Within MACE-MPA-0 (machine-learned potential), Nb₂Ru (P-3m1) is found to have a bulk elastic modulus of 230 GPa.
Co₇Ga (Fm-3m) was studied in PET-OMat-S (machine-learned potential), where its bulk elastic modulus equals 167 GPa.
CaFeOSe (P21) was studied in PET-OMat-S+D3(BJ) (machine-learned potential) (remark: doubtful), where its bulk elastic modulus equals 67 GPa.
Within MACE-MPA-0 (machine-learned potential), AgAlGeSe₂S₂ (C2) is found to have a bulk elastic modulus of 33 GPa.
Within GGA-PBEsol, ordered Sn₀.₉Si₀.₁ (I-4) is found to have a bulk elastic modulus of 45 GPa.
AgHg2AlSe4 (I-42m) was studied in PET-OMAD-S (machine-learned potential), where its bulk elastic modulus equals 54 GPa.
Y₄AuZn₂Al (R-3m) was studied in GGA-PBEsol, where its bulk elastic modulus equals 74 GPa.
Ga₂Al₃P₂Sb₃ (R3m) was studied in GGA-PBEsol, where its bulk elastic modulus equals 63 GPa.
TiW (P4/nmm) was studied in GGA-PBEsol, where its bulk elastic modulus equals 187 GPa.
ordered Ta₂.₅Nb₀.₅Rh (P-4m2) was studied in GGA-PBEsol, where its bulk elastic modulus equals 238 GPa.
CaLaPt₂Zn₂ (P-3m1) was studied in r²SCAN, where its bulk elastic modulus equals 73 GPa.
Within CHGNet 0.3.0 (machine-learned potential), MgTa₂O₅ (Cmcm) (remark: doubtful: it relaxed to a cell whose proportions differ from the given one's by over 8%) is found to have a bulk elastic modulus of 84 GPa.